Within r2SCAN+rVV10, a Si atom (bonded to 2 H, and to 2 Si of the surface) of intact adsorbed SiH2 on clean Si(100)-p(2×2) with buckled dimers (coverage 0.85 per nm²) is found to have a length of the Si–H bond of 1.48 Å, a length of the Si–Si bond to the surface of 2.32 Å and a height above the topmost non-hydrogen atom of the adsorbate-free surface of 1.6 Å.